Calculated properties

P impurity occupying Si site 1 in the amorphous Ni0.50Si0.50 contact film on Si (sample 3, neighbouring atoms: 1 Ni and 3 Si) by HSE06 + SOC -> impurity segregation energy from the bulk -1.07 eV, n-SBH change -0.114 eV
P for Si in the film (site 12, with 4 Ti and 4 Si as neighbours) at a contact of amorphous Ti0.33Si0.67 on Si, sample 1 by r²SCAN (VASP, relaxed, cutoff ev: 450, datasets: semicore) -> impurity segregation energy from the bulk -0.69 eV, n-SBH change 0.032 eV, extra volume due to the impurity atom -0.769 Å3
Ga_Si defect coordinated to 2 Ti and 4 Si at site 3 in plane 2 of Si/a-Ti0.50Si0.50 junction sample 14 by r²SCAN (VASP, unrelaxed, k points: 4) -> impurity segregation energy from the bulk -1.24 eV, n-SBH change 0.140 eV
As for Si in the film (site 1, with 1 Ni and 3 Si as neighbours) at a contact of amorphous Ni0.50Si0.50 on Si, sample 3 by HSE06 + SOC -> impurity segregation energy from the bulk -0.9 eV, n-SBH change -0.180 eV
sample 17 of the junction between amorphous Ti0.50(Si,Ge)0.50 and the underlying Si0.5Ge0.5 with one S atom in an interstice of the film (site 3, coordination shell of 2 Ti, 2 Ge and 2 Si) by HSE06 + SOC -> impurity segregation energy from the bulk -2.72 eV, n-SBH change -0.026 eV
wide sample 4 of the Si0.5Ge0.5/amorphous Ti0.50(Si,Ge)0.50 interface with P in place of Si at site 1 of layer 4 (surrounded by 2 Ge and 2 Si) by r²SCAN (our DFT code, on VASP's structure) -> impurity segregation energy from the bulk -0.52 eV, n-SBH change -0.216 eV
Se impurity occupying Ge site 7 in the amorphous Ti0.50Ge0.50 contact film on Ge (sample 2, neighbouring atoms: 4 Ti and 1 Ge) by r²SCAN (our DFT code, on VASP's structure, k points: 4) -> impurity segregation energy from the bulk -2.79 eV, n-SBH change 0.005 eV
Se for Si in the film (site 13, with 6 Ti and 1 Si as neighbours) at a contact of amorphous Ti0.50Si0.50 on Si, sample 8 by r²SCAN (VASP, relaxed) -> impurity segregation energy from the bulk -2.03 eV, n-SBH change 0.034 eV, extra volume due to the impurity atom 3.34 Å3
P impurity occupying Si site 2 in the amorphous Co0.50Si0.50 contact film on Si (sample 1, neighbouring atoms: 4 Co and 2 Si) by HSE06 (our DFT code, unrelaxed, k points: 2) -> impurity segregation energy from the bulk -0.14 eV, n-SBH change -0.05 eV
Al_Si defect coordinated to 3 Ti and 4 Si at site 2 in plane 1 of Si/a-Ti0.62Si0.38 junction sample 2 by HSE06 + SOC -> impurity segregation energy from the bulk -1.94 eV, n-SBH change 0.160 eV
B_Si defect coordinated to 3 Ti and 3 Si at site 4 in plane 1 of Si/a-Ti0.50Si0.50 junction sample 13 by r²SCAN (our DFT code, unrelaxed) -> impurity segregation energy from the bulk -0.74 eV, n-SBH change 0.095 eV
a-Ti0.50(Si,Ge)0.50/Si0.5Ge0.5 interface model 4 with Ga_Ge in plane 5 (site 3, first shell of 1 Ge and 3 Si) by r²SCAN (VASP, relaxed, k points: 6) -> impurity segregation energy from the bulk -0.26 eV, n-SBH change 0.701 eV, extra volume due to the impurity atom -1.63 Å3
As dopant occupying Si site 2 in layer 1 of an amorphous Ti0.50(Si,Ge)0.50 contact to Si0.5Ge0.5 (2 Ge and 2 Si nearest neighbors, sample 11) by HSE06 + SOC -> impurity segregation energy from the bulk -0.79 eV, n-SBH change -0.570 eV
amorphous Ti0.33(Si,Ge)0.67 contact on Si0.5Ge0.5 (sample 4) with the Ge atom at site 4 of layer 3 (coordinated to 1 Ti, 1 Ge and 3 Si) replaced by Al by HSE06 + SOC -> impurity segregation energy from the bulk -0.76 eV, n-SBH change 0.500 eV
Sb for Si in plane 2 (site 2, with 4 Si as neighbours) at a contact of amorphous Ti0.33Si0.67 on Si, sample 4 by HSE06 + SOC -> impurity segregation energy from the bulk -0.7 eV, n-SBH change -0.321 eV
Se for Si in plane 2 (site 2, with 4 Si as neighbours) at a contact of amorphous Pt0.50Si0.50 on Si, sample 4 by HSE06 + SOC -> impurity segregation energy from the bulk -1.60 eV, n-SBH change -0.787 eV